{"compound": "SnGeSi6", "space_group": "#111", "method": "HSE03", "computed VBM–CBM gap [eV]": 0.54}